Computed values

Crystal, Symmetry, Functional, Shear modulus [GPa], Modulus of elasticity [GPa], measured
CsCuO2, Cmcm, r²SCAN+U, 13, 34, -
La5AgS8, No. 82, DFT (r2SCAN), 29, 75, -
zinc blende BePo, -, DFT (r2SCAN), 35, 85, -
Ac2C2Te, C2/c, DFT (r2SCAN), 27, 71, -
Mg14AlSn, P-6m2, DFT (r2SCAN), 19, 48.8, -
Ca2CoGa4Ge2, I4/mmm, DFT (r2SCAN), 41, 103, -
NaPtAlO4, No. 74, r²SCAN+rVV10, 77, 201, -
ScV2Ga4, I4/mmm, DFT (r2SCAN), 83, 199, -
Zr2Zn, No. 139, DFT (r2SCAN), 44, 116, -
CrB-type TaB, -, DFT (r2SCAN), 228, 547, -
CaAl2Ge2O8, No. 147, DFT (r2SCAN), 42, 111, -
Hf3TaN, Pm-3m, DFT (r2SCAN), 102, 257, -
V5O12, No. 14, r²SCAN+U, 34, 83, -
LaMnSi, No. 129, DFT (r2SCAN), 41, 100, -
Fe13Ir3, P4/mmm, DFT (r2SCAN), 93, 242, -
Bi2FeGaO6, No. 1, DFT (r2SCAN), 46, 115, -
ZnAl4As4Se, R3m, r²SCAN+rVV10, 41, 105, -
CsCOF3, No. 14, DFT (r2SCAN), 5, 12, -
Rb2NaP, No. 194, r²SCAN+rVV10, 11, 27, -
Ni5O6, No. 12, DFT (r2SCAN), 85.6, 220, -
Ti4As3, No. 220, DFT (r2SCAN), 77, 196, -
CdSb2O5, No. 61, DFT (r2SCAN), 47, 122, -
K2BaSb2O7, No. 139, DFT (r2SCAN), 54, 137, -
rock-salt GaP, Fm-3m, DFT (r2SCAN), 37, 100, "GaP (F-43m): Young's modulus 140 GPa; GaP (zincblende, F-43m): shear modulus 58 GPa (isotropic polycrystal average)"
Li2CaI4, No. 65, r²SCAN+rVV10, 11, 28, -
EuGe3, No. 194, DFT (r2SCAN), 24, 61, -
Zn2SiO5, Imm2, r²SCAN+rVV10, 31, 84, -
CdMn2I6, No. 162, r²SCAN+U+rVV10, 10, 26, -
ZrVMo, No. 74, DFT (r2SCAN), 45, 124, -
Ta4BeB3, No. 25, DFT (r2SCAN), 213, 509, -
Ag2CdSnTe3S, No. 8, DFT (r2SCAN), 14, 37, -
Bi6NbO12, No. 148, DFT (r2SCAN), 30, 80, -